Calculated properties

## K2GeTe4 in Pnma, No. 62
DFT (r2SCAN) results
compression modulus: 15 GPa

## BiAsTe3 in R3m
r²SCAN+rVV10 results
net magnetic moment μ: 0.00 μB per atom

## Zn2InNS2 in Imm2, temperature: 300
r²SCAN+rVV10 results
maximum directional lattice thermal conductivity at 300 K from the Boltzmann transport equation with r2SCAN: 24.36 W m-1 K-1
mean κ_lat at 300 K with no phonon–isotope scattering (r2SCAN phonon BTE): 20.30 W m-1 K-1
four-phonon scattering rate of heat-carrying phonons normalized to their total rate at 300 K (Boltzmann equation, r2SCAN functional): 11.0 %
thermal-conductivity-weighted median phonon mean free path at 300 K from r2SCAN BTE calculations: 207.5 nm
r2SCAN-BTE κl ∥ a at 300 K: 24.36 W m-1 K-1
κ_lat,b (300 K, BTE, r2SCAN): 16.20 W m-1 K-1

## AgGaSi2As2P2 in P-4
DFT (r2SCAN) results
atomic volume: 20.9 Å^3/atom